Simulation summary

DFT-r2SCAN run on Y6PdS4 (Cmcm) finished: intraband plasma frequency = 2.73 eV, rms electron group velocity at EF = 3.75 ×10⁵ m/s, λ × ρ0 = 26.6 ×10⁻¹⁶ Ω m², min. plasma freq. = 1.76 eV, maximum plasma frequency = 3.36 eV, figure of merit ρλ along the optimal transport axis = 18.4 ×10⁻¹⁶ Ω m²